According to r2SCAN+SOC, CaIrIn4 (No. 51) (remark: The undoped crystal's own electrons and holes change the coefficient by 10 μV/K or more up to 10²¹ per cm³ at 300 K, up to 10²¹ at 600 K and up to 10²¹ at 900 K, and the second set's often at heavier doping and lower temperature too. Those values hang on the overlap, and on giving electrons and holes the same relaxation time. HSE06 gives these bands no gap) has an intrinsic Saa(300 K) of 0 μV/K, an intrinsic Saa(600 K) of 5 μV/K, an intrinsic Saa(900 K) of 9 μV/K, a Seebeck tensor component Sbb at 300 K without doping of 2 μV/K, a Seebeck tensor component Sbb at 600 K without doping of 3 μV/K and a Seebeck tensor component Sbb at 900 K without doping of 5 μV/K.
At the r2SCAN+SOC level, Bi3SbTe6 (No. 166) (remark: The undoped crystal's own electrons and holes change the coefficient by 10 μV/K or more up to 10¹⁹ per cm³ at 300 K, up to 10²⁰ at 600 K and up to 10²⁰ at 900 K, and the second set's often at heavier doping and lower temperature too. Those values hang on the gap, and on giving electrons and holes the same relaxation time. r2SCAN usually makes a gap too narrow. HSE06 gives these bands a gap of 0.12 eV) shows a Seebeck coefficient α at 900 K without doping of 12 μV/K.
According to r2SCAN+SOC, Ba2Ca2BiAsO (No. 107) (remark: The undoped crystal's own electrons and holes change the coefficient by 10 μV/K or more up to 10¹⁹ per cm³ at 600 K and up to 10¹⁹ at 900 K, and the second set's often at heavier doping and lower temperature too. Those values hang on the gap, and on giving electrons and holes the same relaxation time. r2SCAN usually makes a gap too narrow. HSE06 gives these bands a gap of 0.39 eV) has a Seebeck coefficient α at 300 K without doping of -16 μV/K.
At the r2SCAN+SOC level, Ta3Ru5B2 (P4/mbm) (remark: The undoped crystal's own electrons and holes change the coefficient by 10 μV/K or more up to 10²¹ per cm³ at 300 K, up to 10²¹ at 600 K and up to 10²¹ at 900 K, and the second set's often at heavier doping and lower temperature too. Those values, of which some even have their sign reversed, hang on the overlap, and on giving electrons and holes the same relaxation time. r2SCAN can close a real gap. HSE06 gives these bands no gap) shows an undoped c-axis Seebeck coefficient at 300 K of -5 μV/K.
At the r2SCAN+SOC level, SrSn3Se4 (Pm) (remark: The undoped crystal's own electrons and holes change the coefficient by 10 μV/K or more up to 10¹⁸ per cm³ at 900 K, and the second set's often at heavier doping and lower temperature too. Those values hang on the gap, and on giving electrons and holes the same relaxation time. r2SCAN usually makes a gap too narrow. HSE06 gives these bands a gap of 0.83 eV) shows a Seebeck coefficient α at 300 K without doping of -15 μV/K.
At the r2SCAN+SOC level, ZrGeTe3Se (No. 36) (remark: The undoped crystal's own electrons and holes change the coefficient by 10 μV/K or more up to 10¹⁸ per cm³ at 600 K and up to 10¹⁹ at 900 K, and the second set's often at heavier doping and lower temperature too. Those values hang on the gap, and on giving electrons and holes the same relaxation time. r2SCAN usually makes a gap too narrow. HSE06 gives these bands a gap of 0.84 eV) shows a Seebeck coefficient α at 900 K without doping of -5 μV/K.
At the r2SCAN+SOC level, Ba2MgBiSb (No. 36) (remark: The undoped crystal's own electrons and holes change the coefficient by 10 μV/K or more up to 10¹⁸ per cm³ at 900 K, and the second set's often at heavier doping and lower temperature too. Those values hang on the gap, and on giving electrons and holes the same relaxation time. r2SCAN usually makes a gap too narrow. HSE06 gives these bands a gap of 0.82 eV) shows a Seebeck coefficient α at 300 K without doping of -116 μV/K.
According to r2SCAN+SOC, ordered Ba1.5Sr1.5SbN (No. 194) (remark: The undoped crystal's own electrons and holes change the coefficient by 10 μV/K or more up to 10¹⁸ per cm³ at 900 K, and the second set's often at heavier doping and lower temperature too. Those values hang on the gap, and on giving electrons and holes the same relaxation time. r2SCAN usually makes a gap too narrow. HSE06 gives these bands a gap of 1.25 eV) has an intrinsic Saa(600 K) of -25 μV/K.
According to HSE06+SOC, BaNiN3 (No. 12) has a Seebeck coefficient α at 900 K without doping of 239 μV/K.
At the r2SCAN+SOC level, CuSnAsS4 (Imma) (remark: The undoped crystal's own electrons and holes change the coefficient by 10 μV/K or more up to 10¹⁸ per cm³ at 300 K, up to 10¹⁹ at 600 K and up to 10²⁰ at 900 K, and the second set's often at heavier doping and lower temperature too. Those values, of which some even have their sign reversed, hang on the gap, and on giving electrons and holes the same relaxation time. r2SCAN usually makes a gap too narrow. HSE06 gives these bands a gap of 0.66 eV) shows a Seebeck tensor component Sbb at 300 K without doping of -50 μV/K.
According to r2SCAN+SOC, In4Te3 (No. 58) (remark: The undoped crystal's own electrons and holes change the coefficient by 10 μV/K or more up to 10¹⁸ per cm³ at 600 K and up to 10¹⁹ at 900 K, and the second set's often at heavier doping and lower temperature too. Those values, of which some even have their sign reversed, hang on the gap, and on giving electrons and holes the same relaxation time. r2SCAN usually makes a gap too narrow. HSE06 gives these bands a gap of 0.44 eV) has a Seebeck tensor component Sbb at 900 K without doping of -13 μV/K.
According to HSE06+SOC, ordered HfSe1.5S1.5 (No. 6) has a Seebeck coefficient α at 600 K without doping of -35 μV/K.
According to HSE06+SOC, inverse perovskite Sr3GeO (No. 62) has an intrinsic Saa(900 K) of 9 μV/K and an undoped c-axis Seebeck coefficient at 900 K of 41 μV/K.
At the HSE06+SOC level, Ge3As2P (No. 12) shows a Seebeck coefficient α at 600 K without doping of -12 μV/K and a Seebeck coefficient α at 900 K without doping of -37 μV/K.
At the HSE06+SOC level, WSe2 (No. 187) shows an intrinsic Saa(900 K) of 18 μV/K and an undoped c-axis Seebeck coefficient at 900 K of -718 μV/K.
At the r2SCAN+SOC level, AgSbTeO6 (No. 163) (remark: The undoped crystal's own electrons and holes change the coefficient by 10 μV/K or more up to 10¹⁸ per cm³ at 600 K and up to 10²⁰ at 900 K, and the second set's often at heavier doping and lower temperature too. Those values, of which some even have their sign reversed, hang on the gap, and on giving electrons and holes the same relaxation time. r2SCAN usually makes a gap too narrow. HSE06 gives these bands a gap of 1.85 eV) shows an undoped c-axis Seebeck coefficient at 900 K of -172 μV/K.